Crystal & Space group & System & Theory & Defect formation energy ΔH$_{D}$,q (q = +3, E$_{F}$ = E$_{V}$) [eV] & Defect formation energy ΔH$_{D}$,q (q = +2, E$_{F}$ = E$_{V}$) [eV] & Defect formation energy ΔH$_{D}$,q (q = +1, E$_{F}$ = E$_{V}$) [eV] & Defect formation energy ΔH$_{D}$,q (q = 0, E$_{F}$ = E$_{V}$) [eV] & Defect formation energy ΔH$_{D}$,q (q = -1, E$_{F}$ = E$_{V}$) [eV] \\
\hline
ScWN3 & P21/m & W on Sc's site, in equilibrium with the phases into which the crystal would decompose & r2SCAN with HSE06 band edges & -3.48 & -1.93 & -0.18 & 2.15 & 4.27 \\